| Compound | Case | Theory | Remark | Result |
|---|---|---|---|---|
| α-cristobalite SiO2 cut along the (101) plane and hydroxylated to 4.9 Q³ Si–OH groups per nm² | etch step (*NH)SiF2(CH3) + HF(g) + H2O(g) → *NH2 + H2O(g) + SiF3(CH3)(g) (HF breaking the last Si-N back bond, with H2O as the proton's relay), 1.63 nm² cell | HSE06-D3(BJ)//r²SCAN+rVV10 | r2SCAN+rVV10 missed its lab check on barriers | activation barrier relative to the adsorbed reactants 0.72 eV; barrier height relative to the separated reactants -0.61 eV; backward barrier from the surface-bound products 0.64 eV; maximum energy increase from any state to any later state along the reaction path, counting desorption 0.90 eV |
| otherwise H-terminated Ge(110) | reaction CH3* + H* → CH4(g) (recombinative desorption) at two top atoms that face each other across a trough (Ge-CH3 and Ge-H), 1.36 nm² cell | HSE06-D3(BJ)//r²SCAN+rVV10 | r2SCAN+rVV10 missed its lab check on barriers; a state with two lone dangling bonds may have a lower, spin-polarized form | forward barrier from the beginning of the reaction path 2.29 eV; backward barrier from the adsorbed products 1.04 eV |
| Si(100)-(2×1), with one H on each dimer atom | reaction Si-H* + PCl3 → Si-PCl2* + HCl (ligand exchange on a hydrogen-ended surface), 1.18 nm² cell | RPBE//r²SCAN+rVV10 | not checked against measurements; a lower path may exist | energy barrier relative to the adsorbed reactants 1.96 eV; E_TS relative to the separated reactants 2.17 eV; backward activation energy from the adsorbed product complex 1.49 eV; overall barrier height including desorption, max(E_j − E_i) over all states i and later states j 2.17 eV |
| hydroxylated α-Al2O3(0001) (15.3 bridging OH nm⁻²) | reaction O-H* + Si3H8 → O-SiH2(SiH3)* + SiH4 (first ligand exchange), 1.37 nm² cell | HSE06-D3(BJ)//r²SCAN+rVV10 | r2SCAN+rVV10 missed its lab check on barriers | E_a as the largest rise from a minimum to a saddle point 1.49 eV; E_TS relative to the separated reactants 0.79 eV; barrier of the reverse reaction (largest minimum-to-saddle energy rise) 0.73 eV; overall barrier height including desorption, max(E_j − E_i) over all states i and later states j 1.49 eV |